Computed values

K2Al2Si3O10 (Fdd2) by DFT-r2SCAN -> electron effective mass m<sub>e</sub>* along the c direction 0.50 mₑ, a-axis electron effective mass 0.50 mₑ, b-axis electron effective mass 0.51 mₑ